Calculated properties

Calculations on trigonal TaTi2Co9 (space group P-3m1, No. 164) with optB88-vdW (remark: doubtful: it includes the strain energy of another functional's geometry) yield an energy of formation of -0.3 eV/atom.
Calculations on Sn6S3Te2Se (space group Cm) with r2SCAN yield a volume of 29 Å³/atom.
Calculations on trigonal SrLaPt2P2 (space group P-3m1, No. 164) with vdW-DF-cx yield a volume of 21 Å³/atom.
With WC, we obtain for SnGe (space group F-43m) a volume of 29 Å³/atom.